V$_5$Cr$_2$B$_{12}$ (Immm, no. 71) by r2SCAN => density 5.40 g/cm³, energy above competing phases 1 meV/atom, cohesive energy 6.19 eV/atom, states at Fermi level 0.37 per eV per atom
Ag$_2$GaAlTe$_4$ (I$\bar{4}$, no. 82) by r2SCAN+rVV10 => density 5.64 g/cm³, energy above competing phases 0 meV/atom, cohesive energy 3.22 eV/atom
Ta2O (P21/c), no spin by r2SCAN+rVV10 => density 14.41 g/cm³, cohesive energy 7.89 eV/atom, states at Fermi level 0.656 per eV per atom; vs expt.: Ta2O (phase not stated): density 15500 kg/m³
ScZn$_2$Ge$_3$ (P3m1, no. 156) by r2SCAN => density 5.69 g/cm³, energy above competing phases 29 meV/atom, cohesive energy 3.39 eV/atom, states at Fermi level 0.13 per eV per atom
TaFeAl$_2$ (C2/m, no. 12) by r2SCAN => density 8.36 g/cm³, cohesive energy 5.22 eV/atom, states at Fermi level 0.549 per eV per atom
YBiO (I4/mmm, no. 139) by r2SCAN+rVV10 => density 8.06 g/cm³, energy above competing phases 253 meV/atom, cohesive energy 5.48 eV/atom, states at Fermi level 0.31 per eV per atom
Pd$_4$In$_3$Ge (Im$\bar{3}$m, no. 229) by r2SCAN => density 10.25 g/cm³, energy above competing phases 106 meV/atom, cohesive energy 3.87 eV/atom, states at Fermi level 0.32 per eV per atom
NiAs-type FeS (P63/mmc) by r2SCAN+rVV10 => density 4.93 g/cm³, energy above competing phases 80 meV/atom, cohesive energy 4.45 eV/atom; vs expt.: density 4.84 g/cm³ (NiAs type), cohesive energy 4.14 eV per atom (NiAs type)
MgBe$_8$C$_3$N$_2$ (P$\bar{3}$m1, no. 164) by r2SCAN => density 2.70 g/cm³, energy above competing phases 11 meV/atom, cohesive energy 5.22 eV/atom
Mg$_2$Rh$_5$AlB$_2$ (P4/mbm, no. 127) by r2SCAN => density 8.05 g/cm³, energy above competing phases -57 meV/atom, cohesive energy 5.41 eV/atom, states at Fermi level 0.25 per eV per atom
Ga2C (P2/m) by r2SCAN => density 5.11 g/cm³, energy above competing phases 59 meV/atom, cohesive energy 4.37 eV/atom, states at Fermi level 0.24 per eV per atom
LuAg$_3$Br$_6$ (P2$_1$/c, no. 14) by r2SCAN+rVV10 => density 6.18 g/cm³, energy above competing phases 34 meV/atom, cohesive energy 3.35 eV/atom
Ca2SbN3 (C2/m) by r2SCAN => density 5.05 g/cm³, energy above competing phases 74 meV/atom, cohesive energy 4.17 eV/atom
Ni$_2$Se$_3$ (P6$_3$/mmc, no. 194) by r2SCAN+rVV10 => density 6.98 g/cm³, cohesive energy 3.89 eV/atom, states at Fermi level 0.63 per eV per atom
SrNiF$_6$ (P2/c, no. 13), treated as non-magnetic by r2SCAN => density 4.42 g/cm³, cohesive energy 4.19 eV/atom
VSnAs$_2$ (P3, no. 143) by r2SCAN+rVV10 => density 6.57 g/cm³, energy above competing phases 68 meV/atom, cohesive energy 3.94 eV/atom, states at Fermi level 0.38 per eV per atom
TiSn3O5 (C2/m) by r2SCAN+rVV10 => density 5.45 g/cm³, energy above competing phases 121 meV/atom, cohesive energy 5.27 eV/atom
TiSi$_2$O$_5$ (P1, no. 1) by r2SCAN+U => density 2.47 g/cm³, energy above competing phases 76 meV/atom
SiAs$_2$Se$_5$ (C2/m, no. 12) by r2SCAN+rVV10 => density 4.68 g/cm³, energy above competing phases 29 meV/atom, cohesive energy 3.30 eV/atom
Co$_2$ZnAl (Fm$\bar{3}$m, no. 225) by PBEsol => density 7.75 g/cm³, energy above competing phases 36 meV/atom, states at Fermi level 0.49 per eV per atom
Ag2GeS3 (Cmc21) by r2SCAN => density 4.76 g/cm³, energy above competing phases 5 meV/atom, cohesive energy 3.38 eV/atom; vs expt.: density 4.828 g/cm³ (orthorhombic, calculated from lattice parameters, X-ray)
K2NiO3 (C2/c) by r2SCAN => density 3.45 g/cm³, energy above competing phases 37 meV/atom, cohesive energy 3.74 eV/atom
V2Bi (I4/mmm) by r2SCAN+rVV10 => density 8.95 g/cm³, cohesive energy 4.19 eV/atom, states at Fermi level 0.395 per eV per atom
ZnIn$_2$SiN$_4$ (Pmn2$_1$, no. 31) by r2SCAN => density 6.18 g/cm³, energy above competing phases 36 meV/atom, cohesive energy 4.26 eV/atom
Ti$_3$Co$_5$B$_2$ (P4/mbm, no. 127) by r2SCAN => density 7.06 g/cm³, states at Fermi level 0.376 per eV per atom
Sc2Co3Ni5 (C2/m) by r2SCAN => density 7.35 g/cm³, energy above competing phases 60 meV/atom, cohesive energy 4.80 eV/atom, states at Fermi level 0.75 per eV per atom
Ti$_6$N (R$\bar{3}$, no. 148) by r2SCAN => density 4.65 g/cm³, energy above competing phases 12 meV/atom, cohesive energy 5.31 eV/atom, states at Fermi level 0.79 per eV per atom
Al$_2$RuO$_5$ (P$\bar{1}$, no. 2) by r2SCAN => density 4.76 g/cm³, energy above competing phases 131 meV/atom, cohesive energy 5.84 eV/atom
HfGe$_3$ (Cmcm, no. 63) by r2SCAN => density 8.46 g/cm³, energy above competing phases 153 meV/atom, cohesive energy 4.71 eV/atom, states at Fermi level 0.33 per eV per atom
Hf$_4$NiB (P2/m, no. 10) by r2SCAN => density 12.58 g/cm³, energy above competing phases 108 meV/atom, cohesive energy 6.37 eV/atom, states at Fermi level 0.80 per eV per atom
CuFeO$_2$ (I$\bar{4}$2d, no. 122) by r2SCAN+U => density 5.29 g/cm³, energy above competing phases 97 meV/atom; vs expt.: CuFeO2 (delafossite, R-3m): density 5.503 g/cm³ (calculated from lattice constants, X-ray cell)
Ti$_7$Ru$_6$Os$_3$Sb$_4$ (R3m, no. 160) by r2SCAN => density 10.28 g/cm³, energy above competing phases 9 meV/atom, cohesive energy 5.94 eV/atom, states at Fermi level 0.06 per eV per atom